| Formula | System | Method | Remark | Result |
|---|---|---|---|---|
| subsurface interstitial C under the Mo(111) surface | 1.9 C atoms/nm², most stable site 2.15 to 4.3 Å deep | r2SCAN+rVV10 on rescaled rev-vdW-DF2 geometries | the same calculation in rev-vdW-DF2 missed its lab check on pure metals | E_abs(C) relative to gas-phase CH4 minus 2 H2 (negative = energetically favorable) 2.32 eV; relative energy (on-surface carbon taken as zero) 1.00 eV |
| subsurface interstitial N under the Si/Ti-terminated C54-TiSi2(131) surface | axes a < b < c, 1.4 N atoms/nm², most stable site at most 2.15 Å below the surface | BEEF-vdW on rescaled rev-vdW-DF2 geometries | the same calculation in rev-vdW-DF2 missed its lab check on pure metals | energy of absorption per N atom from NH3 gas with release of 3/2 H2 gas (negative if exothermic) 0.83 eV; relative energy (on-surface nitrogen taken as zero) 1.48 eV |
| subsurface interstitial B under the stepped Ru(10-15) surface | 1.0 B atoms/nm², most stable site up to 2.15 Å deep | RPBE on rescaled rev-vdW-DF2 geometries | the same calculation in rev-vdW-DF2 missed its lab check on pure metals | energy of absorption per B atom from BH3 gas with release of 3/2 H2 gas (negative if exothermic) -0.69 eV; relative energy (on-surface boron taken as zero) 0.91 eV |
| subsurface interstitial P under the Si-terminated IrSi(011) surface | axes b < a < c, 1.3 P atoms/nm², most stable site 2.15 to 4.3 Å deep | r2SCAN+rVV10 on rescaled rev-vdW-DF2 geometries | the same calculation in rev-vdW-DF2 missed its lab check on pure metals; a whole plane shifted sideways, so it may depend on the slab's size | energy of absorption per P atom from PH3 gas with release of 3/2 H2 gas (negative if exothermic) 2.06 eV; relative energy (on-surface phosphorus taken as zero) 2.89 eV |
| subsurface H_i in W(100) | energetically most favourable site up to 2.15 Å into the slab, at 1.2 H atoms per square nanometre | RPBE on rescaled rev-vdW-DF2 geometries | the same calculation in rev-vdW-DF2 missed its lab check on pure metals | reaction energy ΔE for 1/2 H2(g) → absorbed H (ΔE < 0 exothermic) 0.88 eV; relative energy (on-surface hydrogen taken as zero) 1.68 eV |
| C_i beneath the ferromagnetic Ni(111) surface | 2.1 carbon atoms per nm², in the most stable of the sites lying 2.15 to 4.3 Å under the surface | rev-vdW-DF2 | this method missed its lab check on pure metals | E_abs(C) relative to gas-phase CH4 minus 2 H2 (negative = energetically favorable) 1.77 eV; relative energy (on-surface carbon taken as zero) -0.24 eV |